Calculated properties

Compound, System, Theory, Remark, Initial-state Bader charge of Al (no core hole) [e], "Q_Bader of Al (final state, incl. core-hole charge) [e]"
clean (111) surface of aluminum, "surface Al atom (bonded to 6 Al, and to F of the adsorbate; 0.4 Å above the adsorbate-free surface's top heavy atom) beside intact adsorbed WF6, coverage 0.91 per nm²", r²SCAN on r²SCAN+rVV10 geometries, "partly dissociated, with a bond stretched by over 18%; at best metastable, as a reacted form is lower", 0.78, -0.38